With r²SCAN on r²SCAN+rVV10 geometries, we obtain for an O atom (bonded to S) of intact adsorbed MeSO3H on clean Cu(111) (coverage 1.14 × 10¹⁴ cm⁻²) a net Bader charge of the oxygen atom in the ground state of -1.30 e, a Bader charge of O with the core hole (hole charge included) of -0.76 e and a number of electrons gained by the adsorbate on core-hole formation from Bader analysis, which overestimates the charge transfer of 0.40.

Calculations on lutetium monosilicide [#63] (Si-rich by 0.2 at.%) with RPBE + transition-state theory with r²SCAN vibrations (remark: the same calculation in r2SCAN missed its lab check on diffusion in compounds; a lower path may exist) yield an activation energy for net-transport (not tracer) diffusion of Lu along the a axis at 300 °C of 1.97 eV, a log10 of the mass-transport (non-tracer) diffusion coefficient of Lu along the a axis in cm²/s at 100 °C of -32.3, a log10 of the mass-transport (non-tracer) diffusion coefficient of Lu along the a axis in cm²/s at 300 °C of -23.0 and a log10 of the mass-transport (non-tracer) diffusion coefficient of Lu along the a axis in cm²/s at 400 °C of -20.4.

Calculations on an N atom (in C2H6N; bonded to 2 C, and to Hf of the surface) of the adsorbed product of the step Hf(NMe2)4 → Hf(NMe2)3* + NMe2* on bare monoclinic HfO2(-111) (coverage 0.76 per nm²) with HSE06 ΔSCF on r²SCAN+rVV10 geometries (remark: not checked against measurements; the product may have lower forms) yield a shift of the nitrogen 1s binding energy from that of nitrogen bonded to 2 C and one Hf in tetrakis(dimethylamino)hafnium vapour of -0.93 eV.

Calculations on Si nitride Si-N bond cleavage by HF + H₃O⁺ (Si(NH₂)₃-N(SiH₃)₂ cluster, water as solvent) (3 additional explicit water molecules, 1 M preassociated etchant, associative pathway) with LC-ωPBE-D3(BJ)/SMD//B3LYP-D4 (remark: this method missed its lab check; the change with temperature is unreliable; probably overstates the barrier, as another protonated group would leave first; ωB97M-V's Si-N barriers are far below those from measured etch rates) yield a base-10 logarithm of the per-bond Eyring rate in s⁻¹ at 80 °C and a pre-associated etchant concentration of 1 mol L⁻¹ of 1.6.

With PBEsol on r²SCAN geometries, we obtain for dissolved Mo in WC [P-6m2] (rich limits set by the pure elements or spontaneous vacancies, ignoring other compounds) (remark: the same calculation in r2SCAN missed its lab check) an equilibrium activation energy for diffusion by the W vacancy mechanism, relative to its most stable site (W-rich limit) of 10.75 eV and a Q (V_W mechanism, equilibrium, C-rich, from the most stable site) of 10.26 eV.

Calculations on a Rh atom occupying a Mg lattice site in rock-salt magnesium oxide (chemical potentials referenced to the elemental phases) with r²SCAN with HSE06 band edges (remark: not checked against measurements) yield a defect formation energy at mid-gap of 5.30 eV and a q minimizing the formation energy E_f(q) at E_F = E_g/2 above the VBM of 1 e.

With HSE06 (partly with r²SCAN force constants) + T-matrix, we obtain for a Mg atom occupying a B lattice site in zinc-blende boron nitride (in the q = -1 charge state) (remark: not checked against measurements; the defect's scattering is probably a little low; a weak resonance can come from the cell's size) a resonance frequency for phonon scattering of 9.3 THz.

Calculations on the reaction Mg(C2H5)* + Cl* → Mg vacancy + MgCl(C2H5)(g) at a top Mg atom (originally bonded to 5 Cl) on (10-14) surface of MgCl₂ (lateral cell area of 1.56 nm²) with HSE06-D3(BJ)//r²SCAN+rVV10 (remark: not checked against measurements) yield an energy change on desorption of the etch product of 2.93 eV.

Calculations on an O atom (neighbours Ga at 1.86 Å (which has 4 O), Ga at 1.89 Å (4 O), Zn at 1.96 Å (4 O); 3.16 Å from the defect) at an O vacancy (charge +2; the missing O was bonded to 2 Ga and 1 Zn; nearest metals Zn at 2.7 Å, Ga at 2.7 Å, Ga at 3.1 Å, Zn at 3.7 Å and Ga at 3.8 Å) in amorphous Ga-Zn oxide (Ga:Zn = 1:1) with DFT (r2SCAN) (remark: such values missed their lab check; a learned potential made the glass; the sign means little, as η is near 1) yield a NQCC C_Q for ¹⁷O of 6.28 MHz and a quadrupole asymmetry parameter η of 0.90.

Calculations on the reaction CH₃C(O)OOH + SiF₃(SnH₃) → CH₃COOH + SiF₃(OSnH₃) in aqueous solution (undissociated solutes at 1 mol L⁻¹ in pure water, no explicit solvent molecules) with DLPNO-CCSD(T)/CBS//B3LYP-D4 plus ωB97M-V/SMD solvation (remark: checked against only a few measurements) yield a reaction Gibbs energy Δ_rG at 25 °C of -489.9 kJ mol⁻¹.

Calculations on the band of the bend of SiH bonded to three Si (2 modes per cell) at the reacting site after the step GeH4(g) → GeH3* + H* (at the two atoms of one dimer (bare Si and bare Si)) on pristine Si(001)(2×1) (lateral cell size 2.4 nm²) with DFT (PBEsol) (remark: not checked against measurements; the product may have lower forms) yield an absolute IR intensity A per cell (E-field perpendicular to the surface) of 0.2 km/mol.

With hybrid DFT (HSE06), we obtain for Si on Al's site in wurtzite AlN [P63mc] (in its lowest form at each charge) (remark: not checked against measurements) a relaxation volume in charge state -1 with the Fermi level at the valence band maximum of 3.2 Å3, a V_rel (q = -1, E_F = CBM) of -3.8 Å3, a change in formation energy per unit tensile biaxial strain in the (001) plane for charge state -1 with the Fermi level at the valence band maximum of -108 meV/%, a minimum ∂E_form/∂ε over orientations, uniaxial tension along [100] with lateral relaxation, charge state -1, Fermi level at E_v of -52 meV/% and a strain coefficient of the formation energy (tension positive) for uniaxial loading along [100] with free lateral relaxation, most positive over orientations, charge -1, Fermi level at E_V of -11 meV/%.

With rev-vdW-DF2//r²SCAN+rVV10, we obtain for the reaction PH3(g) → PH2* + H* (dissociative adsorption) at two neighbouring atoms of a step's edge (bare Si and bare Si) on stepped 4H-SiC(000-1) surface with bilayer steps, H-terminated except at the reaction site (2.62 nm² slab cell) (remark: r2SCAN+rVV10 missed its lab check on barriers; a barrierless path may exist; a spin crossing wasn't calculated; a structure isn't fully relaxed; its electronic state is in doubt) a transition-state energy relative to the separated reactants of -0.54 eV.

With ωB97M-V//ωB97X-D3(BJ), we obtain for the gas-phase dissociative electron attachment e⁻ + CF3CH=CHCF3 → CF3CHCCF3⁻ + H (parent molecule: (E)-1,1,1,4,4,4-hexafluoro-2-butene) (remark: not checked against measurements) a thermodynamic threshold (T = 0 K) of 2.08 eV.

Calculations on the transition state of the gas-phase ligand exchange PtCl2(CO)2 + Al(CH3)3 → Pt(CH3)Cl(CO)2 + Al(CH3)2Cl (singlet path) with ωB97X-D3(BJ) yield an imaginary frequency magnitude of 153 1/cm and a Hirshfeld partial charge summed over the first reactant's atoms of 0.23 e.

With r²SCAN+rVV10, we obtain for a full inhibitor layer of (dimethylamino)trimethylsilane (bound by SiMe3(NMe2) + H* → SiC3H9* + C2H7N) on (0001) surface of β-Si₃N₄ with 6.0 OH and 6.0 NH groups per square nanometre (1.50 nm² supercell, coverage of 2.0 molecules/nm²) (remark: the slab has a lower form) a widest opening diameter with the most weakly bound molecule removed of 8.0 Å, a fractional coverage based on van der Waals radii of 0.67, a widest opening diameter of 1.6 Å and a ⟨z_top⟩ of the adsorbed molecules relative to the surface of 3.3 Å.

Calculations on the reaction Ru(EtCp)(dmpd)* → Ru(dmpd)* + (EtCp)* on Ru(0001) precovered with 0.6 dmpd per nm² (1.59 nm² cell, dmpd: 2,4-dimethylpentadienyl) with rev-vdW-DF2 (remark: this method missed its lab check on clean surfaces' barriers; any barrier to entering the layer is left out; DFT didn't follow the whole path; the saddle is mainly another motion than the bond's breaking) yield an E_TS relative to the gas-phase reactant of -0.04 eV.

Calculations on Sb on Ga's site in zinc-blende GaP [F-43m] (charge +2) with DFT (PBEsol) yield an isotropic on-site force constant of Sb of 12.7 eV/Å².

Calculations on a single Cu atom adsorbed on a pseudomorphic W bilayer on Mo(110) with r²SCAN+rVV10 (remark: this method missed its lab check on metal adatoms; the added element's arrangement is assumed) yield an adatom binding energy relative to the free atom (negative = bound) of -3.874 eV.

Calculations on the aqueous conversion of [SbCl(OH)2] (trigonal pyramidal, singlet) to [SbCl(OH)2(H2O)] (seesaw, singlet) (atom balance closed with H2O(liq)) with PBE0-D3(BJ)/SMD//B3LYP-D4 with no outer waters (remark: not checked against measurements) yield a standard ΔG at 25 °C of 4.5 kJ mol⁻¹.

With DFT (r2SCAN), we obtain for the H-H pair (Hᵢ–Hᵢ) in cuprite (cuprous oxide) (charge 0, C1 symmetry, local vibrational mode: the 5th highest of 6 found about its light atoms, a bend or wag of H across its bonds to Cu and Cu) (remark: the structure may be metastable in r2SCAN; the defect has a further local mode, which wasn't calculated) a vibrational frequency in the harmonic approximation of 817 1/cm and a harmonic frequency ω with an O atom 0.98 Å away from the defect's H labeled as ¹⁸O instead of ¹⁶O of 812 1/cm.

Calculations on the gas-phase ion-pair formation e⁻ + SbMe2(SMe) → SbMe2⁺ + SMe⁻ + e⁻ with CCSD(T)//ωB97X-D3(BJ) (remark: not checked against measurements) yield a thermodynamic threshold (T = 0 K) of 8.23 eV.

With LAK on r²SCAN geometries, we obtain for a Zn atom (neighbours O at 1.89, 1.92 and 2.07 Å; H at 1.71 Å; nearest metal Zn at 2.69 Å; 1.71 Å from the defect) at interstitial H (charge 0; as H on metal; nearest metals Zn at 1.7 Å, Zn at 1.8 Å, Zn at 2.1 Å, Zn at 3.0 Å and Zn at 3.1 Å) in amorphous In-Zn oxide (In:Zn = 1:5) (remark: a learned potential made the glass; the structure isn't a minimum in HSE06; this form is never the stable one in HSE06) a s-projected atomic spin population (PAW sphere) of 0.001 electrons, a p spin population ρ_p inside the atom's PAW sphere of 0.019 electrons and a d contribution to the atomic spin moment inside the PAW sphere of 0.032 electrons.

Calculations on a B interstitial in 2H-molybdenum diselenide [#194] with G0W0 from r²SCAN + r²SCAN+rVV10 relaxation energies (remark: a lower state may be missing; a charge may not be stable; not converged with the cell's size; not checked against measurements) yield a (+/0) thermodynamic transition level above the valence band edge of 0.47 eV and a (0/-) thermodynamic transition level above the valence band edge of 0.74 eV.

Calculations on the reaction CH3CH(CH2)NC* + O* → CH3C(CH2)NC* + OH* on Ni(111) with rev-vdW-DF2 yield a d(C–H) at the transition state for the bond being cleaved of 1.38 Å, a TS H···O distance (bond formation) of 1.22 Å, a ν_imag of the transition state (magnitude, slab frozen) of 1449 1/cm, a net Bader charge of the adsorbate at the transition state of -1.14 e and a ZPE correction to E_a,fwd of -0.15 eV.

Calculations on an O atom (bonded to 1 In and 2 Ga; 3.48 Å from the defect) at interstitial H (charge +1; as a hydroxyl; nearest metals In at 2.7 Å, Zn at 2.8 Å, In at 2.8 Å, In at 3.1 Å and In at 3.1 Å) in amorphous InGaZnO4 (cooled at 270 K/ps) with LAK on r²SCAN geometries (remark: such values missed their lab check; a learned potential made the glass; includes a lasting rearrangement of the glass) yield a NQCC C_Q for ¹⁷O of 6.14 MHz.

Calculations on the half-cell reaction [MoO₂(OH)(H₂O)₃]⁺ + H⁺ + e⁻ → [MoO(OH)₂(H₂O)₃]⁺ in water with LC-ωPBE-D3(BJ)/SMD//B3LYP-D4 with no outer waters (remark: the same calculation in ωB97M-V/SMD missed its lab check; the method's mean absolute error on like measurements is 0.44 V) yield a standard electrode potential relative to the standard hydrogen electrode (SHE) of 0.47 V.

Calculations on a reconstructed, initially bare β-Ga₂O₃(010) surface with 10.2 HF/nm² adsorbed (lateral cell area of 1.37 nm²) with rev-vdW-DF2//r²SCAN+rVV10 (remark: a rebuilt layer, which a real surface needn't reach) yield a modification-induced vacuum level shift, measured against the potential deep inside the slab of -0.36 eV.

With DFT (PBEsol), we obtain for perovskite-type CaHfO₃ ((110) epilayer, +2% equibiaxial strain, Pnma) (remark: not checked against measurements) a strain energy referenced to the fully relaxed, stress-free cell of 25.2 meV per formula unit and a mean in-plane stress σ_∥ (tension positive) of 3.7 GPa.

With BEEF-vdW on rescaled rev-vdW-DF2 geometries, we obtain for a single B-for-Si substitution 4.6 Å deep in the Si/Ti-terminated C54-TiSi₂(131) slab (a < b < c setting) (remark: the same calculation in rev-vdW-DF2 missed its lab check on pure metals) a formation energy of substitutional B at the Si site relative to BH₃(g) − 3/2 H₂(g) and Si(s) of 0.78 eV.

With PBEsol ΔSCF on r²SCAN+rVV10 geometries, we obtain for a C atom (in C9H27N3Sn; bonded to 3 H and N; one of 6 alike) of reacted Sn(iPr)(NMe2)3 (turned into C9H27N3Sn (with H2 from the slab, on O)) on α-cristobalite SiO₂ (101) with silanol number α_OH = 4.9 nm⁻² (single silanols) (coverage 0.61 × 10¹⁴ cm⁻²) (remark: its lab check passed, but had no case like this; other products may be lower) a C 1s binding energy (referenced to the vacuum level of the adsorbate-free surface, calibrated to one measured line) of 291.73 eV.

With rev-vdW-DF2, we obtain for solid Zn(C14H28N3OS)2 (C14H28N3OS has SMILES CC(C)N(C(=O)N=C([S-])N(C(C)C)C(C)C)C(C)C) (molecular P21 phase with a 2-formula-unit primitive cell) a density of 1.225 g/cc, a unique-axis cell parameter of 13.199 Å and a frequency of the lowest optical mode at the Γ point of 23 1/cm.